Within r²SCAN+rVV10, Cs3BAs2 (No. 15) is found to have an electrons per atom (filled shells, Cs 5p) of 6.0, a band centre from the valence band top (filled shells, Cs 5p) of -9.11 eV, an electrons per atom (filled shells, B 2p) of 2.5, an electrons per atom (filled shells, As 4s) of 1.6, a band centre from the valence band top (filled shells, As 4s) of -9.43 eV and an electrons per atom (filled shells, As 4p) of 4.2.
Ag5Ga3 (No. 115) was studied in r²SCAN, where its electrons per atom (filled shells, Ag 4d) equals 9.8, its band centre from the Fermi level (filled shells, Ag 4d) equals -5.35 eV, its electrons per atom (filled shells, Ga 4s) equals 1.4, its band centre from the Fermi level (filled shells, Ga 4s) equals -6.31 eV, its electrons per atom (filled shells, Ga 4p) equals 2.4 and its band centre from the Fermi level (filled shells, Ga 4p) equals -3.81 eV.
CuIn2S4 (No. 227) was studied in r²SCAN, where its electrons per atom (filled shells, Cu 3d) equals 9.6, its band centre from the Fermi level (filled shells, Cu 3d) equals -1.96 eV, its electrons per atom (filled shells, In 5s) equals 0.9, its band centre from the Fermi level (filled shells, In 5s) equals -6.05 eV, its electrons per atom (filled shells, In 5p) equals 1.6 and its electrons per atom (filled shells, S 3p) equals 4.7.
Within r²SCAN, BaIrZn3 (No. 221) is found to have an electrons per atom (filled shells, Ba 5p) of 6.0, a band centre from the Fermi level (filled shells, Ba 5p) of -14.09 eV, an electrons per atom (filled shells, Ir 5d) of 8.7, a band centre from the Fermi level (filled shells, Ir 5d) of -2.41 eV, an electrons per atom (filled shells, Zn 3d) of 10 and a band centre from the Fermi level (filled shells, Zn 3d) of -6.93 eV.
Zr8N7 (No. 12) was studied in r²SCAN, where its electrons per atom (filled shells, Zr 4d) equals 2.5, its band centre from the Fermi level (filled shells, Zr 4d) equals -3.81 eV, its electrons per atom (filled shells, N 2p) equals 4.1 and its band centre from the Fermi level (filled shells, N 2p) equals -5.37 eV.
Within r²SCAN+rVV10, Fr2Tl3Br5 (No. 12) is found to have an electrons per atom (filled shells, Tl 6s) of 1.9, a band centre from the valence band top (filled shells, Tl 6s) of -3.63 eV, an electrons per atom (filled shells, Tl 6p) of 0.8, an electrons per atom (filled shells, Br 4p) of 5.5 and a band centre from the valence band top (filled shells, Br 4p) of -1.46 eV.
Ba2Sn(OH)8 (No. 14) was studied in r²SCAN, where its electrons per atom (filled shells, O 2p) equals 5.1, its band centre from the valence band top (filled shells, O 2p) equals -2.02 eV, its electrons per atom (filled shells, H 1s) equals 0.3 and its band centre from the valence band top (filled shells, H 1s) equals -4.85 eV.
HfPtAu (I4mm) was studied in r²SCAN, where its electrons per atom (filled shells, Hf 5d) equals 3.0, its band centre from the Fermi level (filled shells, Hf 5d) equals -3.34 eV, its electrons per atom (filled shells, Pt 5d) equals 9.0, its band centre from the Fermi level (filled shells, Pt 5d) equals -3.53 eV, its electrons per atom (filled shells, Au 5d) equals 9.5 and its band centre from the Fermi level (filled shells, Au 5d) equals -5.32 eV.